According to r2SCAN+U, Sr$_{2}$V$_{3}$O$_{8}$(OH) [No. 11] has a largest altermagnetic splitting between spin-up and spin-down bands of 0.01 eV, a mean altermagnetic band splitting of 0.002 eV and an altermagnetic (AM) stabilisation energy ΔE = min(E$_{non}$-AM) − min(E$_{AM}$) of 0.0 meV per magnetic atom. According to r²SCAN, Li$_{2}$MnTeSe [No. 24] has a largest altermagnetic splitting between spin-up and spin-down bands of 0.30 eV, a mean altermagnetic band splitting of 0.082 eV and an altermagnetic (AM) stabilisation energy ΔE = min(E$_{non}$-AM) − min(E$_{AM}$) of 14.5 meV per magnetic atom. At the r2SCAN+U level, AgVF$_{7}$ [No. 74] shows a largest altermagnetic splitting between spin-up and spin-down bands of 0.19 eV, a mean altermagnetic band splitting of 0.031 eV and an altermagnetic (AM) stabilisation energy ΔE = min(E$_{non}$-AM) − min(E$_{AM}$) of -0.4 meV per magnetic atom. According to r2SCAN+U, perovskite MnVO3 [Pnma] has a largest altermagnetic splitting between spin-up and spin-down bands of 0.07 eV, a mean altermagnetic band splitting of 0.012 eV and an altermagnetic (AM) stabilisation energy ΔE = min(E$_{non}$-AM) − min(E$_{AM}$) of 1.9 meV per magnetic atom.